At the PET-OMat-S (machine-learned potential) level, SnGeSi4N8 (Pm) shows a formation energy from the elements of -0.64 eV atom⁻¹. At the LDA level, silicon-site indium (site 5 of 7) in ordered Sn0.125Si0.875C (Cm) (sublattice concentration 1/14) (remark: doubtful) shows a total spin magnetic moment of the cell of 0.000 μB and a maximum local spin moment of 0.000 μB. At the LAK level, a sheet of AlIn5Se6 (remark: doubtful) shows a CBM depth below vacuum of 3.90 eV. At the HSE06@PBE level, scheelite-type BaWO4 (I41/a) shows a calculated energy band gap of 6.44 eV. According to PBE0@PBE, a two-dimensional crystal of ordered In0.5Ga0.5Se (Cm) (2 layers thick) (remark: doubtful) has a CBM depth below vacuum of 3.87 eV. According to PBE+D3(BJ), a neutral zirconium vacancy defect in ordered Hf0.5Zr0.5Se2 (P-3m1) (periodic cell with 24 atoms) (remark: doubtful) has a total spin magnetic moment of the cell of 1.985 μB and a maximum local spin moment of 0.143 μB. According to TPSS, arsenic-site selenium in GaAl2PAs2 (I-4m2) (25% Se substitution) has a calculated max. energy gap near EF of 1.395 eV and a calculated ε(lowest unoccupied) − ε(highest occupied) of 0.000 eV. At the PBE level, the (010) surface of NbWMo (Fmm2) (11.4 Å film) shows a vacuum work function of 4.55 eV. At the PBE+D3(BJ) level, a neutral Se interstitial in In2SeS (R3m) (28-atom cell) shows a largest displacement of a host atom of 1.273 Å. According to PBE, a neutral interstitial hydrogen atom in Co2NiSi6 (C2/m) (periodic cell with 36 atoms) has a DOS near EF (about ±0.4 eV) of 0.215 states/eV per atom. At the MACE-MPA-0+D3(BJ) (machine-learned potential) level, ordered GaTe0.25Se0.75 (P3m1) shows a C44 of 12.94 GPa. According to r2SCAN, Sn3SeTe2 (C2/m) has a formation energy from the elements of -0.30 eV atom⁻¹.